compound, space group, functional, remark, result
Rb2CdSbH, "P2_1/m, monoclinic", r2SCAN+rVV10, -, energy offset between the first and second valence bands 0.00 eV
MgZnSnSe4, "I-4, tetragonal", r2SCAN+rVV10, -, energy above the hull (EAH) 43 meV/atom; cohesive energy per atom 3.34 eV per atom; density ρ 4.72 g/cc; energy of formation including the spin-orbit interaction -0.802 eV per atom
La2CoGa4Sn2, I4/mmm, r2SCAN, -, DOS(E_F) (with SOC) 0.39 per eV per atom
TaWPd6, "Pmm2, orthorhombic", r2SCAN, -, interband contribution to ε_2 at 3 eV 26; interband contribution to ε_2 at 5 eV 8.8
YPtSi2, Immm, r2SCAN, -, elastic constant C11 237 GPa; elastic constant C12 64.6 GPa; elastic constant C13 110 GPa; elastic constant C22 300 GPa; elastic constant C23 77.7 GPa; elastic constant C33 215 GPa
ScAgZnSn, "Pmmm, orthorhombic", r2SCAN, -, average Bader charge of Sc 1.47 e; average Bader charge of Ag -0.63 e; average Bader charge of Zn -0.18 e; average Bader charge of Sn -0.65 e
TiPd4Pt3, "Immm, orthorhombic", r2SCAN, -, B_0 215 GPa
Rb4BeSb2, "R-3m, rhombohedral", r2SCAN+rVV10, -, n-type DOS effective mass 0.28 m_e; N_c at 300 K 3.8e+18 cm⁻³; energy of the next conduction band above the lowest one 1.23 eV; hole eff. mass 3.3 m_e; density of states effective mass of holes 8.3 m_e; effective valence band density of states (300 K) 6e+20 cm⁻³
PtSiSb, "P2_1/c, monoclinic", r2SCAN, -, electric field gradient V_zz at Si -4.91 ×10²¹ V/m²; EFG asymmetry parameter η at the Si site 0.82; electric field gradient V_zz at Sb -11.3 ×10²¹ V/m²; EFG asymmetry parameter η at the Sb site 0.93; Sb quadrupolar coupling magnitude 148 MHz; highest Sb NQR frequency 39.6 MHz
C9H10N3O9Sm, "P-1, triclinic", r2SCAN+rVV10, 4f levels left out, computed energy band gap 3.50 eV
TlMnF4, "C2/c, monoclinic", r2SCAN+U, -, "m*_h,∥c 3.1 m_e; effective mass of holes in the b direction 3.6 m_e; m_h* (⊥ bc plane) 12 m_e"
Y2PdAl8, "P4/mmm, tetragonal", r2SCAN, -, Y 4d PDOS per atom integrated over occupied states 2.7; centre of gravity of the occupied Y 4d states with respect to the Fermi energy -2.61 eV; Pd 4d PDOS per atom integrated over occupied states 9.3; centre of gravity of the occupied Pd 4d states with respect to the Fermi energy -4.95 eV; Al 3p PDOS per atom integrated over occupied states 2.0; centre of gravity of the occupied Al 3p states with respect to the Fermi energy -3.44 eV
Ni5Zn2B2, Cmce, r2SCAN, -, average Bader volume of Ni 10.5 Å³; average Bader volume of Zn 12.8 Å³; average Bader volume of B 6.7 Å³
Ti4Ir5Zn, P4/mmm, r2SCAN, -, computed band gap with SOC 0.00 eV
C24H34Cl4N2O4Ti, "P-1, triclinic", r2SCAN+rVV10 shifted to the HSE06 gap, -, refractive index extrapolated to infinite wavelength 1.83; clamped-ion dielectric permittivity ε(∞) 3.34; refractive index at a wavelength of 589 nm 1.94; Δn (long-wavelength limit) 0.324; birefringence at a wavelength of 589 nm 0.424; ν_d 6.4
RbMgRuBr6, "P312, trigonal", r2SCAN+rVV10, -, μ_Ru 0.77 Bohr magnetons
Li4TaNb3O12, R3, r2SCAN, -, elastic constant C15 -0.3 GPa
EuAg2, "Imma, orthorhombic", r2SCAN, -, electric field gradient V_zz at Eu 2.80 ×10²¹ V/m²; EFG asymmetry parameter η at the Eu site 0.86; Eu quadrupolar coupling magnitude 61.1 MHz; highest Eu NQR frequency 16.5 MHz; electric field gradient V_zz at Ag 5.63 ×10²¹ V/m²; EFG asymmetry parameter η at the Ag site 0.29
Zr2Au3Al4, "Cmce, orthorhombic", r2SCAN, -, d_NN(Au–Al) 2.55 Å; d_NN(Zr–Al) 3.02 Å
CaZn3, R-3m, r2SCAN, -, Ca 3d projected DOS at the Fermi level (states/eV per Ca atom) 0.57; Zn 3d projected DOS at the Fermi level (states/eV per Zn atom) 0.007
BiAsN, C2/m, r2SCAN+rVV10, -, electric field gradient V_zz at Bi -24.3 ×10²¹ V/m²; EFG asymmetry parameter η at the Bi site 0.12; Bi quadrupolar coupling magnitude 248 MHz; highest Bi NQR frequency 41.2 MHz; electric field gradient V_zz at As -1.14 ×10²¹ V/m²; EFG asymmetry parameter η at the As site 0.74
Ag4TeS4, I4/m, r2SCAN, -, B_0 54 GPa
LaAgAuSn, "F-43m, cubic", r2SCAN, -, free-carrier plasma frequency 5.65 eV; Fermi velocity v_F (rms) 8.67 ×10⁵ m/s; electrical resistivity times electron MFP 13.7 ×10⁻¹⁶ Ω m²
LaPtAuAl2, P4/nmm, r2SCAN, -, elastic constant C11 168 GPa; elastic constant C12 69.1 GPa; elastic constant C13 98.0 GPa; elastic constant C33 165 GPa; elastic constant C44 41.8 GPa; elastic constant C66 13.5 GPa